First-principles data

crystal	symmetry	functional	remark	energy relative to the composition-weighted average of WMo3Se8 and WZr3Se8 in their Pmm2 forms [meV/atom]
WZr2MoSe8	#25	PBE	doubtful: it includes the strain energy of another functional's geometry	48.47